| Compound | Case | Method | Remark | Transition-state level, with the zero of energy at the separated reactants [eV] | Shift of the transition-state energy by the inhibitor, inhibited less uninhibited surface, each at its best site [eV] | Reaction energy from the separated reactants to the adsorbed products [eV] |
|---|---|---|---|---|---|---|
| amorphous SiO2 surface bearing 4.1 OH groups per nm² | reaction O-H* + Mo(C6H6)2 → O-Mo(C6H6)(C6H6·H)* at a full inhibitor layer of acetic acid (bound by AcOH + OH* → C2H3O2* + H2O; 3.4 per nm²), 1.45 nm² periodic slab model | rev-vdW-DF2//r2SCAN+rVV10 | not checked against measurements; a structure isn't fully relaxed; one patch of a glass that a learned potential made; the slab has a lower form | 2.00 | 1.99 | 1.34 |